Calculated properties

chalcopyrite MgN2Si, neutral Si-site vacancy, periodic cell with 32 atoms by PBEsol → average outward relaxation of the first-neighbor shell around the defect 0.335 Å, largest displacement magnitude among host-lattice atoms 0.343 Å
orthorhombic Ag11Sb4Zn (No. 42) by PBEsol → DOS within ~0.4 eV of EF 0.295 states/eV per atom
GaAlO3 (R3), N substituting for O (site 2 of 2), 1 in 24 by PBEsol → a-axis lattice constant 4.926 Å, unit-cell parameter c 13.81 Å, average of the 4 shortest interatomic distances from the doping site 2.007 Å, per-atom volume change ΔV/V0 0.449 %
GaSn, (100)-oriented film, ~11 Å thick, outermost Sn replaced by Ge by PBE → E_vac − EF 4.2 eV
α-SnO (P4/nmm), sheet, 2 layers by vdW-DF-cx → ionization potential 4.4 eV; vs lab value: SnO (P4/nmm): ionisation energy = 4.65 eV (film, p-type, measured in air, photoelectron spectroscopy in air)
CaC2-II (C2/c), (010) surface, 4.1 Å film by HSE06@PBE → calculated direct gap Eg,dir 4.992 eV
SnGeTe2 (P4/mmm) by PBE → volume 30 A^3/atom
MnCoPdNi (Pmm2), (110) surface, 8.5 Å film by revPBE → DOS within ~0.2 eV of EF 0.887 states/eV per atom, degree of spin polarisation around EF -60.96 %, maximum local spin moment 3.993 μ_B